When an N atom (bonded to H, and to 3 Ru of the surface) of intact adsorbed NH on (0001) face of ruthenium with 25% of its hcp hollows filled by oxygen in a 2×2 superstructure (surface concentration Γ = 0.99 nm⁻²) is calculated with PBEsol ΔSCF on r2SCAN+rVV10 geometries, the N 1s binding energy (referenced to the Fermi level, calibrated to one measured line) is 397.71 eV.
When a surface N atom (bonded to 2 H, and to C of the adsorbate; 0.8 Å above the adsorbate-free surface's top heavy atom; one of 2 alike) beside reacted hexafluorobutadiene (turned into C4H4F6N2 (with H4N2 from the slab, on Si)) on Si(100)-(2×1) slab with one NH₂ at the same end of every dimer in a row and one H at the opposite end (surface concentration Γ = 0.85 nm⁻²) is calculated with r2SCAN ΔSCF on r2SCAN+rVV10 geometries (remark: its lab check passed, but had no case like this; other products may be lower), the BE(N 1s) relative to E_vac of the surface prior to adsorption (single-line experimental calibration) is 404.17 eV.
When a surface N atom (bonded to H and 3 Al; level with the adsorbate-free surface's top heavy atom) beside the adsorbed product of the step N2H4 → NHNH2* + H* (N2H4 dissociates at a bond to H) on pristine AlN (101̄0) facet (surface concentration Γ = 1.08 nm⁻²) is calculated with r2SCAN ΔSCF on r2SCAN+rVV10 geometries (remark: its lab check passed, but had no case like this; the product may have lower forms), the BE(N 1s) relative to E_vac of the surface prior to adsorption (single-line experimental calibration) is 402.28 eV, the N 1s binding energy shift relative to the substrate peak is 1.17 eV, the N 1s CLS in the initial-state approximation, relative to the substrate peak is 0.44 eV and the ΔBE_final(N 1s) vs. substrate peak is 0.73 eV.
We ran r2SCAN ΔSCF on r2SCAN+rVV10 geometries on an N atom (bonded to 2 C and Ta; one of 4 alike) of intact adsorbed Ta(NMe2)5 on amorphous HfO₂ bearing 6.7 OH groups per square nanometer (surface concentration Γ = 0.84 nm⁻²) (remark: its lab check passed, but had no case like this; one small patch, and a learned potential made the glass; a bond of the surface opens) and found that its BE(N 1s) relative to E_vac of the surface prior to adsorption (single-line experimental calibration) is 402.36 eV.
We ran r2SCAN ΔSCF on r2SCAN+rVV10 geometries on a surface N atom (bonded to H and 3 Ti, and to Hf of the adsorbate; donating an H bond to I; 0.1 Å above the adsorbate-free surface's top heavy atom; one of 3 alike) beside intact adsorbed HfI4 on (111)-oriented TiN with one NH on every N site of the next growth layer (surface concentration Γ = 1.08 nm⁻²) (remark: its lab check passed, but had no case like this; an idealized termination) and found that its N 1s binding energy (referenced to the Fermi level, calibrated to one measured line) is 396.88 eV, its N 1s binding energy shift relative to the substrate peak is -0.34 eV, its N 1s CLS in the initial-state approximation, relative to the substrate peak is -0.77 eV and its ΔBE_final(N 1s) vs. substrate peak is 0.43 eV.
When an N atom (in Cl2H2NV; bonded to 2 H and V; donating an H bond to O) of the adsorbed product of the step O-VCl3* + NH3 → O-VCl2(NH2)* + HCl (earlier: VCl4 binds at O-H and loses Cl as HCl) on (101) face of alpha-cristobalite SiO₂ carrying 4.9 hydroxyls per square nanometre as single silanols (surface concentration Γ = 0.61 nm⁻²) is calculated with r2SCAN ΔSCF on r2SCAN+rVV10 geometries (remark: its lab check passed, but had no case like this; the product may have lower forms), the BE(N 1s) relative to E_vac of the surface prior to adsorption (single-line experimental calibration) is 404.07 eV.
When an N atom (in C9H17N2Zr; bonded to 2 C and Zr, and to Ge of the surface) of the adsorbed product of the step ZrCp(NMe2)3 → Zr(C5H5)(NMe2)2* + NMe2* on clean (100) surface of germanium with p(2×2) ordering of buckled dimers (surface concentration Γ = 0.78 nm⁻²) is calculated with r2SCAN ΔSCF on r2SCAN+rVV10 geometries (remark: its lab check passed, but had no case like this; the product may have lower forms), the BE(N 1s) relative to E_vac of the surface prior to adsorption (single-line experimental calibration) is 403.78 eV.